* otherwise clean Si(001)-2×1, band of the Ge-H stretch of GeH bonded to three Si (one mode per cell) at the reacting site before the step Cl* + H* → HCl(g) (at neighbouring atoms of two dimers in one row (Si-Cl and Ge-H)), 2.4 nm² cell: DFT (PBEsol) band position (harmonic approximation) 2034 1/cm
* (101)-oriented alpha-cristobalite SiO2 with 4.9 Q3 Si-OH surface sites per nm², band of the O-H stretch of hydrogen-bonded OH bonded to In and Si (one mode per cell) at the reacting site after the step O-H* + InMe3 → O-InMe2* + CH4, simulation cell of 1.6 nm²: DFT (PBEsol) (remark: such values missed their lab check in r2SCAN+rVV10; the product may have lower forms) band position (harmonic approximation) 3361 1/cm
* pristine m-HfO2(-111) surface, band of the rock of CH3 bonded to Si (mixed with the antisymmetric Si-C stretch of CH3 bonded to Si; the 2nd highest in wavenumber of 3 such; 2 modes per cell) at the reacting site after the step SiMe3(NMe2) → SiMe3* + NMe2*, simulation cell of 1.3 nm²: r2SCAN+rVV10 (remark: such values missed their lab check in r2SCAN+rVV10; the product may have lower forms) intensity-weighted mean harmonic frequency 753 1/cm, ω_harm (D in place of H) 615 1/cm
* bare β-Si3N4(0001), band of the C-H stretch of CH3 bonded to N (the 2nd highest in wavenumber of 3 such; one mode per cell) at the reacting site after the step Hf(NEtMe)4 → Hf(NEtMe)3* + NEtMe*, 1.5 nm² cell: rev-vdW-DF2 (remark: such values missed their lab check in r2SCAN+rVV10; the product may have lower forms) band position (harmonic approximation) 2872 1/cm
* 4H-SiC [P63mc], Si on C's site next to interstitial O, 4H polytype, charge 0, C1 symmetry, local vibrational mode: the highest of 3 found about its light atoms, an asymmetric Si-O-Si stretch: HSE06 at r2SCAN's lattice (remark: the structure changed as it relaxed) harmonic wavenumber ν̃ 1219 1/cm
* Al1 N1, N self-interstitial (N_i), charge +1, Cs symmetry, local vibrational mode: the only one, mainly a stretch of N-N: RPBE at r2SCAN's lattice harmonic wavenumber ν̃ 1464 1/cm
* β-Ga2O3 [C2/m], Si on Ga's site, charge +1, at a 4-fold site of Ga, Cs symmetry, local vibrational mode: the 3rd highest of 4: HSE06 at r2SCAN's lattice (remark: its lab check passed, but had no case like this; may lie within the host's longitudinal optical band) harmonic wavenumber ν̃ 864 1/cm
* Ge, H-N pair (H_i–N_Ge), at the measured lattice, charge 0, C3v symmetry, local vibrational mode: the 2nd highest of 4, a bend or wag of H across its bond to N, 2-fold degenerate: DFT (PBEsol) ω_harm (64-site cell, 1 k-point) 998 1/cm
* monoclinic ZrO2 [P21/c, No. 14], O-Ti pair (O_i–Ti_Zr), charge 0, C1 symmetry, local vibrational mode: the only one, mainly a stretch of O-O: RPBE at r2SCAN's lattice (remark: its lab check passed, but had no case like this; the structure may be metastable in r2SCAN) harmonic wavenumber ν̃ 863 1/cm